Simulation summary

Compound & Space group & Case & Method & Remark & Result \\
\hline
monoclinic ordered Mg$_{0.5}$Zn$_{0.5}$SiN$_{2}$ & P2$_{1}$, no. 4 & ε_[001] = -4.5%, uniaxial & PBE+D3(BJ) & - & calculated energy gap 3.74 eV \\
monoclinic ordered Ge$_{0.1875}$Si$_{0.8125}$ & Cm, no. 8 & ε_[100] = -1%, uniaxial & GGA-PBE & - & calculated energy gap 0.50 eV \\
orthorhombic ScTaAl$_{2}$ & Pmn2$_{1}$, no. 31 & (001) in-plane biaxial strain of +2% & GGA-PBEsol & - & lattice constant a 3.845 Å; b-axis lattice constant 7.610 Å; lattice constant c 5.114 Å; density ρ 6.213 g/cm^3; mean nearest-neighbour (NN) spacing 2.665 Å; shortest Ta nearest-neighbour distance 2.702 Å \\
tetragonal La$_{2}$FeAlO$_{6}$ & P4/mmm, no. 123 & at a pressure of 10 GPa & GGA-PBE & - & atomic volume 10.7 Å^3/atom \\
trigonal Ga$_{3}$SbAs$_{2}$ & P3m1, no. 156 & - & GGA-PBEsol & - & incompressibility 61 GPa \\
hexagonal SnS$_{2}$ & P6$_{3}$/mmc, no. 194 & - & DFT-LDA & doubtful: it includes the strain energy of another functional's geometry & ΔE relative to P63mc 273.0 meV per atom \\
AgCuPdBi & F-43m & - & GGA-PBEsol & - & atomic volume 17.5 Å^3/atom \\
tetragonal CoNi$_{3}$Si$_{8}$ & P4/mmm, no. 123 & - & r²SCAN & doubtful: it includes the strain energy of another functional's geometry & E$_{f}$ -0.38 eV atom⁻¹ \\